Simulation summary

TiSi2(s) formation via TiBr4(g) + 2 SiH3Cl(g) → TiSi2(s) + 4 HBr(g) + 2 HCl(g) | rev-vdW-DF2 (remark: this method missed its lab check, putting depositions too far uphill) | electronic energy change of the reaction, ΔE 4.32 eV | reaction free energy at 200 °C with each gas at 1 bar 2.51 eV | reaction free energy at 300 °C with each gas at 1 bar 2.16 eV | reaction free energy at 400 °C with each gas at 1 bar 1.81 eV
amorphous GaZnO_x (Ga/Zn = 5/1), O atom (bonded to 2 Ga and 1 Zn; 3.48 Å from the defect) at an O vacancy (charge 0; the missing O was bonded to 3 Ga and 1 Zn; nearest metals Ga at 1.6 Å, Ga at 1.8 Å, Ga at 2.1 Å, Zn at 2.7 Å and Ga at 3.5 Å) | LAK on r2SCAN geometries (remark: such values missed their lab check; a learned potential made the glass) | ¹⁷O quadrupolar coupling constant C_Q 5.91 MHz
ordered Mg0.25Zn0.75Se (space group P-43m, No. 215), Cr at an interstitial site (Cr_i), an ordered alloy | HSE (remark: a lower state may be missing; less sure for a partly filled d or f shell; the host's gap may be too narrow; this method missed its lab check) | charge-state transition level (2+/+) referenced to the VBM 0.87 eV | charge-state transition level (2+/+) under the CBM 1.77 eV
single interstitial Sn atom in a-Ru70Ta30, relaxed from the largest voids, mean over sites | r²SCAN (remark: not checked against measurements; a learned potential made the glass) | dissolution energy relative to bulk Sn 0.33 eV | transition-state solution energy for the easiest hop, relative to bulk tin 2.10 eV